formula, symmetry, functional, remark, result
Ba3SrNb2O9, "P63/mmc, No. 194", DFT-r2SCAN, has imaginary modes, "high-frequency dielectric constant ε∞ 3.81; refr. index 1.95; birefringence 0.093; reflectance R (hν < Eg) 0.104; electronic polarizability volume 28.8 Å³ per formula unit; ωLO,max 819 cm^-1"
C10H14CdN4O4, P-1, DFT-HSE06, -, high-frequency dielectric constant ε∞ 2.55; refr. index 1.60; birefringence 0.184; reflectance R (hν < Eg) 0.053; electronic polarizability volume 25.0 Å³ per formula unit